At the r2SCAN level, rhombohedral MgSnF₆ (space group R3̄) shows a calculated a_V (lowest direct gap) of -1.54 eV and a bulk modulus B of 17.1 GPa.

At the r2SCAN level, orthorhombic Zr₃InN (space group Cmcm) shows a stiffness coefficient c44 of 80.8 GPa, a stiffness coefficient c55 of 96.4 GPa and a stiffness coefficient c66 of 99.7 GPa.

At the r2SCAN level, tetragonal TiPt₂Zn (space group I4/mmm) shows a density of states at the Fermi energy of 0.15 per eV per atom.

At the r2SCAN level, rhombohedral CuAlSe₂ (space group R3m) shows a B/G of 2.36, a v_l of 4.56 km/s, a shear wave velocity of 2.37 km/s, an average speed of sound of 2.65 km/s, a characteristic Debye temperature Θ of 283 K and an amorphous limit of the lattice thermal conductivity of 0.66 W/m·K.

According to r2SCAN, orthorhombic V₁₅Mo (space group Cmmm) has an average V Bader charge of 0.08 e and an average Mo Bader charge of -1.14 e.

At the r²SCAN+rVV10 level, monoclinic C₁₈H₂₂I₂N₂O₇ (space group C2) shows a hull distance of 198 meV atom⁻¹, a cohesive energy of 4.72 eV per atom, a density of 2.03 g/cm³ and an E_form (SOC) of -0.359 eV per atom.

According to HSE06, monoclinic SrNi₂F₈ (space group C2) has a calculated band-gap energy of 2.86 eV.

According to r2SCAN, orthorhombic La₅PtAg₂ (space group Pbam) has a ħω_p of 2.11 eV, a v_F,rms of 2.11 ×10⁵ m/s, a ρλ of 25.2 ×10⁻¹⁶ Ω m², a minimum plasma frequency of 1.51 eV, a highest plasma frequency ω_p in any direction of 2.50 eV and a best-axis ρλ of 18.2 ×10⁻¹⁶ Ω m².

According to r2SCAN, orthorhombic V₃AsN (space group Cmcm) has a stiffness coefficient c44 of 61.4 GPa, a stiffness coefficient c55 of 103 GPa and a stiffness coefficient c66 of 126 GPa.

At the r2SCAN level, MnIr6In5 (space group Cmmm) shows a manganese 3d occupation number per atom of 5.5, an occupied Mn 3d band center relative to the Fermi level of -3.07 eV, an iridium 5d occupation number per atom of 8.2, an occupied Ir 5d band center relative to the Fermi level of -2.91 eV, an indium 5s occupation number per atom of 1.0 and an occupied In 5s band center relative to the Fermi level of -7.44 eV.

According to r2SCAN, cubic HfRhPdZn (space group F4̄3m) has a reflectivity at 450 nm of 42 %, a reflectivity at 550 nm of 33 %, a reflectivity at 633 nm of 46 % and a reflectivity at 650 nm of 49 %.

According to r2SCAN, rhombohedral Ca₃RhZn₈ (space group R3m) has a calculated band-gap energy of 0.00 eV.